First-principles data

We ran Boltzmann equation in PET-MAD, on a structure that the potential relaxed and DFT didn't on PdPtSe2 (Pmmm) (temperature: 300, grain: 50) and found that its MLIP-BTE ⟨κ_lat⟩ at 300 K is 20.57 W/m-K, its κph at 300 K along the most thermally conductive direction, from the BTE using a machine learning potential (MLP) is 24.40 W/m-K, its lattice contribution to the thermal conductivity at 300 K, minimized over direction (Boltzmann equation, ML interatomic potential) is 15.80 W/m-K, its ratio of κL along the most conductive direction to that along the least conductive at 300 K (Boltzmann transport, ML interatomic potential) is 1.54, its MLIP-BTE average κ_lat at 300 K with no isotope scattering is 21.34 W/m-K and its average fractional linewidth Γ/ω at T = 300 K from the phonon BTE with an ML potential is 0.49 %.
When K3NaCa2Si2S8 (P2) (temperature: 300) is calculated with Boltzmann equation in PET-MAD, on a structure that the potential relaxed and DFT didn't, the MLIP-BTE ⟨κ_lat⟩ at 300 K is 0.90 W/m-K, the κph at 300 K along the most thermally conductive direction, from the BTE using a machine learning potential (MLP) is 1.22 W/m-K, the lattice contribution to the thermal conductivity at 300 K, minimized over direction (Boltzmann equation, ML interatomic potential) is 0.50 W/m-K, the ratio of κL along the most conductive direction to that along the least conductive at 300 K (Boltzmann transport, ML interatomic potential) is 2.42, the MLIP-BTE average κ_lat at 300 K with no isotope scattering is 0.92 W/m-K and the average fractional linewidth Γ/ω at T = 300 K from the phonon BTE with an ML potential is 4.13 %.
When ordered Cd0.5Zn0.5Se (I-42d) (temperature: 300, grain: 50) is calculated with Boltzmann equation in PET-MAD, on a structure that the potential relaxed and DFT didn't, the MLIP-BTE ⟨κ_lat⟩ at 300 K is 6.03 W/m-K, the κph at 300 K along the most thermally conductive direction, from the BTE using a machine learning potential (MLP) is 6.25 W/m-K, the lattice contribution to the thermal conductivity at 300 K, minimized over direction (Boltzmann equation, ML interatomic potential) is 5.59 W/m-K, the ratio of κL along the most conductive direction to that along the least conductive at 300 K (Boltzmann transport, ML interatomic potential) is 1.12, the MLIP-BTE average κ_lat at 300 K with no isotope scattering is 6.15 W/m-K and the average fractional linewidth Γ/ω at T = 300 K from the phonon BTE with an ML potential is 1.77 %.
We ran Boltzmann equation in PET-MAD, on a structure that the potential relaxed and DFT didn't on SrLaCuHgO4 (P2/m) (temperature: 300, grain: 50) and found that its MLIP-BTE ⟨κ_lat⟩ at 300 K is 7.82 W/m-K, its κph at 300 K along the most thermally conductive direction, from the BTE using a machine learning potential (MLP) is 11.52 W/m-K, its lattice contribution to the thermal conductivity at 300 K, minimized over direction (Boltzmann equation, ML interatomic potential) is 5.39 W/m-K, its ratio of κL along the most conductive direction to that along the least conductive at 300 K (Boltzmann transport, ML interatomic potential) is 2.14, its MLIP-BTE average κ_lat at 300 K with no isotope scattering is 7.86 W/m-K and its average fractional linewidth Γ/ω at T = 300 K from the phonon BTE with an ML potential is 2.88 %.